According to DFT (PBEsol), Mg2Se4Sn (Cmc2_1, no. 36) has an E_f of -0.79 eV per atom.
According to r2SCAN meta-GGA, Ge4NbTi2Zr3 (Amm2, no. 38) has a length of lattice vector a of 3.729 angstrom, a b of 9.831 angstrom, a c of 9.764 angstrom, a volumetric mass density of 6.985 g/cm³, an average nearest-neighbor distance ⟨d_NN⟩ of 2.645 angstrom and a shortest center-to-vertex distance in the Nb coordination polyhedron of 2.651 angstrom.
At the HSEsol+SOC level, MoNbSe6W (P3m1, no. 156) (same cell size and shape as NbWMoS6) shows a calculated VBM–CBM gap of 0.00 eV.
According to DFT-LDA, AlBNP (C2/m, no. 12) (at 5 gigapascals) has an electron effective mass of 0.47 m₀.